DFT results

formula, case, functional, remark, r(O–O) [angstrom], highest harmonic vibrational frequency of the defect atoms (host fixed) [cm-1], average Bader charge of those O atoms [e]
interstitial O2 in a-InGaZnO with In:Ga:Zn = 4:2:3, "charge 0, as a triplet O2 molecule, with O bonded to no metal, and O bonded to In at 2.59 Å", r2SCAN, a learned potential made the glass, 1.213, 1498, -0.08
interstitial O2 in a-InGaZnO with In:Ga:Zn = 3:2:1, "charge 0, as a triplet O2 molecule, with O bonded to In at 2.50 Å, and O bonded to no metal", r2SCAN, a learned potential made the glass, 1.224, 1448, -0.08